orthorhombic CoMo5Pd3Pt [Pmm2]; HSE06; calculated energy gap: 0.00 eV
trigonal Se5Sn6Te [P-3m1]; HSE03; calculated energy gap: 0.00 eV
Au2ZnGeS4 [Pmn21]; CAM-B3LYP; calculated energy gap: 4.69 eV
monoclinic BiIn5S2Te7 [Cm], with the lattice vectors of BiSb5S2Te7; LDA (remark: doubtful: the gap is so narrow that the bands may be crossed or inverted); calculated energy gap: 0.05 eV
TiMo2Si3C6 [P3m1]; revTPSS; calculated energy gap: 0.00 eV
stannite-type Cu2GeSe4Zn, ε = +3% along [110], all other strain components zero; PBEsol; calculated energy gap: 0.00 eV [measured: unstrained Cu2GeSe4Zn (tetragonal): band gap = 1.63 eV]
monoclinic Al2IrSr2 [C2/m], with the lattice vectors of Sr2IrGa2; HSE06; calculated energy gap: 0.00 eV
rhombohedral MgS6SeZn6 [R3m], biaxial ε∥ = -1%, (0001) plane; HSE06; calculated energy gap: 2.80 eV
SiGe4C3 [I-42m], +4.5% biaxial strain in the (100) plane; r²SCAN; calculated energy gap: 0.32 eV
orthorhombic H11NO2Si4Te [Pmn2_1]; rev-vdW-DF2; calculated energy gap: 2.83 eV
trigonal F2O6P2Zr [P-3m1]; HSE06+D3(BJ); calculated energy gap: 6.10 eV
orthorhombic CoIr3Ru2 [Amm2]; LDA; calculated energy gap: 0.00 eV
Al2Se3 [Pna21], -1.6% uniaxial strain along [100]; HSE06; calculated energy gap: 1.94 eV [measured: unstrained Al2Se3 (α): band gap = 3.1 eV]
Cd3Be3SSe5 [Cm]; HSE06; calculated energy gap: 2.55 eV
monoclinic PdPt5S12 [C2/m], uniaxial strain ε = +1.6% along [100]; CAM-B3LYP; calculated energy gap: 3.54 eV
orthorhombic Ag2GeMgSe4 [Ama2]; HSE06; calculated energy gap: 1.14 eV